DFT results

compound & symmetry & system & theory & result & lab value \\
\hline
MnPt & #62 & (102) facet & r2SCAN & surface energy per unit area 1.69 J m⁻² & - \\
NiAs-type ScTe & - & - & r2SCAN+rVV10 & bulk modulus K 70 GPa & - \\
SrNb$_3$O$_6$ & #193 & - & r2SCAN & shear modulus G 77 GPa; Young modulus 193 GPa & - \\
zircon-type HfSiO$_4$ & - & - & HSE06 & computed smallest direct band-gap energy E$_g$,dir 7.63 eV; computed band gap with SOC 7.24 eV & HfSiO4 (amorphous): band gap = 6.0 eV \\